Computed values

Task: estimate the r2SCAN result for FePd6Al (space group Fm-3m, cubic).
Answer: mass per unit volume 10.37 g/cm^3, cohesive energy 4.48 eV/atom and DOS(E_F) 0.749 per eV per atom

Task: estimate the r²SCAN+rVV10 result for sodium iodate (NaIO3) (space group R3c, rhombohedral).
Answer: mass per unit volume 4.33 g/cm^3, energy above the lowest-energy combination of other phases 38 meV/atom and cohesive energy 3.20 eV/atom
In the lab, NaIO3 (Pnma) shows a density of 4.28 g/cm³.

Task: estimate the r2SCAN result for Sr2Fe3O8 (space group P-1, triclinic).
Answer: mass per unit volume 4.86 g/cm^3, energy above the lowest-energy combination of other phases 36 meV/atom and cohesive energy 5.16 eV/atom

Task: estimate the r²SCAN+rVV10 result for nickel(IV) oxide (NiO2) (space group Cmce, orthorhombic).
Answer: mass per unit volume 5.13 g/cm^3 and cohesive energy 4.46 eV/atom